Calculated properties

| Formula | Space group | Theory | Remark | ΔE_mix vs. P4/mmm TiZn and P4/mmm HfZn [meV/atom] |
|---|---|---|---|---|
| ordered Hf₀.₂₅Ti₀.₇₅Zn | #139 | DFT-r2SCAN | doubtful: the cell and its end members may not have kept one structure | 57.90 |